First-principles data

Crystal & Symmetry & Case & Theory & Result \\
\hline
CdHg2ZnS4 & Cm & -1% uniaxial strain along [100] & evGW@r2SCAN & computed smallest direct gap 1.390 eV \\
AgRhS2 & #164 & - & r²SCAN & lowest optical phonon at the zone centre (negative if imaginary) 30.40 cm⁻¹ \\